DFT results

oxygen vacancy in amorphous indium–gallium–zinc oxide (In:Ga:Zn atomic ratio 4:2:3), Fermi level at the conduction band edge, relative to ½O$_2$ by DFT (r2SCAN) (remark: a learned potential made the glass; not checked against measurements) -> σ of the defect formation energy E^f over all sampled sites for q = +2 0.67 eV
V_O–2H complex in amorphous InGaZnO$_4$ (quench rate 270 K/ps), E$_F$ at the conduction band edge, referenced to half the total energies of O$_2$ and H$_2$ by DFT (r2SCAN) (remark: a learned potential made the glass; not checked against measurements) -> σ of the defect formation energy E^f over all sampled sites for q = +2 0.54 eV, σ of the defect formation energy E^f over all sampled sites for q = 0 0.69 eV
F on O's site in amorphous In-Ga-Zn oxide (In:Ga:Zn = 4:1:1), Fermi level at the conduction band minimum, against ½F2 and ½O2 by HISS (remark: a learned potential made the glass; not checked against measurements; the sites that gave a value needn't be typical; some sites trap no further electrons; some of its traps are shallow in r2SCAN, and may ionise in a larger cell) -> σ of the defect formation energy E^f over all sampled sites for q = -1 0.80 eV
F on O's site in amorphous In-Ga-Zn oxide (In:Ga:Zn = 2:2:1), Fermi level at the conduction band minimum, against ½F2 and ½O2 by HSE06 (relaxed in HSE06) (remark: a learned potential made the glass; not checked against measurements; some sites trap no further electrons) -> σ of the defect formation energy E^f over all sampled sites for q = +1 0.26 eV
interstitial Cl in amorphous In-Ga oxide (In:Ga = 1:2), Fermi level at the conduction band minimum, against ½Cl2 by HISS (remark: a learned potential made the glass; not checked against measurements) -> σ of the defect formation energy E^f over all sampled sites for q = -1 0.20 eV
oxygen vacancy in amorphous indium–gallium–zinc oxide (In:Ga:Zn atomic ratio 10:1:1), Fermi level at the conduction band edge, relative to ½O$_2$ by DD-PBE0 (remark: a learned potential made the glass; not checked against measurements) -> σ of the defect formation energy E^f over all sampled sites for q = +2 0.65 eV
an O vacancy holding one H in amorphous In-Ga-Zn oxide (In:Ga:Zn = 3:1:1), Fermi level at the conduction band minimum, against ½O2 and ½H2 by HISS (remark: a learned potential made the glass; not checked against measurements) -> σ of the defect formation energy E^f over all sampled sites for q = +1 0.52 eV
interstitial hydrogen in amorphous indium zinc oxide (In:Zn = 1:5), Fermi level at the conduction band edge, relative to ½H$_2$ by HSE06 (relaxed in HSE06) (remark: a learned potential made the glass; not checked against measurements; some of its traps are shallow in r2SCAN, and may ionise in a larger cell) -> σ of the defect formation energy E^f over all sampled sites for q = -1 0.40 eV
single H trapped at an O vacancy in amorphous In–Zn–O with an In:Zn cation ratio of 1:1, E$_F$ at the conduction band edge, referenced to half the total energies of O$_2$ and H$_2$ by DFT (r2SCAN) (remark: a learned potential made the glass; not checked against measurements) -> σ of the defect formation energy E^f over all sampled sites for q = +1 0.25 eV
an O vacancy holding two H in amorphous In-Zn oxide (In:Zn = 1:2), Fermi level at the conduction band minimum, against ½O2 and ½H2 by HSE06 (relaxed in HSE06) (remark: a learned potential made the glass; not checked against measurements) -> σ of the defect formation energy E^f over all sampled sites for q = +2 0.29 eV, σ of the defect formation energy E^f over all sampled sites for q = 0 0.57 eV
H interstitial in 5:1:3 (In:Ga:Zn) amorphous In-Ga-Zn oxide, Fermi level at the conduction band edge, relative to ½H$_2$ by HSE06 (relaxed in HSE06) (remark: a learned potential made the glass; not checked against measurements) -> σ of the defect formation energy E^f over all sampled sites for q = +1 0.26 eV, standard deviation of the formation energy over sites in charge state -1 (only hydride configurations counted for charge -1) 0.21 eV
F_O in amorphous In-Ga-Zn-O (In:Ga:Zn = 2:1:1), E$_F$ at the conduction band edge, referenced to half the total energies of F$_2$ and O$_2$ by HSE06 (relaxed in HSE06) (remark: a learned potential made the glass; not checked against measurements; the sites that gave a value needn't be typical; some sites trap no further electrons; some of its traps are shallow in r2SCAN, and may ionise in a larger cell) -> σ of the defect formation energy E^f over all sampled sites for q = -1 0.93 eV
H interstitial in 1:3:6 (In:Ga:Zn) amorphous In-Ga-Zn oxide, Fermi level at the conduction band edge, relative to ½H$_2$ by DD-PBE0 (remark: a learned potential made the glass; not checked against measurements) -> σ of the defect formation energy E^f over all sampled sites for q = +1 0.23 eV, standard deviation of the formation energy over sites in charge state -1 (only hydride configurations counted for charge -1) 0.34 eV
interstitial F in amorphous In-Ga oxide (In:Ga = 1:5), Fermi level at the conduction band minimum, against ½F2 by hybrid DFT (HSE06) (remark: a learned potential made the glass; not checked against measurements) -> σ of the defect formation energy E^f over all sampled sites for q = -1 0.25 eV
F_O defect in a-Ga-Zn-O (Ga/Zn = 1/5), E$_F$ at the conduction band edge, referenced to half the total energies of F$_2$ and O$_2$ by HISS (remark: a learned potential made the glass; not checked against measurements; some of its traps are shallow in r2SCAN, and may ionise in a larger cell) -> σ of the defect formation energy E^f over all sampled sites for q = -1 0.44 eV
single H trapped at an O vacancy in amorphous In–Ga–O with an In:Ga cation ratio of 1:1, E$_F$ at the conduction band edge, referenced to half the total energies of O$_2$ and H$_2$ by HSE06 (relaxed in HSE06) (remark: a learned potential made the glass; not checked against measurements) -> σ of the defect formation energy E^f over all sampled sites for q = +1 0.39 eV